CuBiO2 (copper bismuth oxide) (P2_1/m)
functional: PBE0
calculated direct band gap: 2.915 eV

Al3BNP3 (Cm)
functional: PET-MAD-S 1.6 (machine-learned potential)
ΔHf: -0.50 eV/atom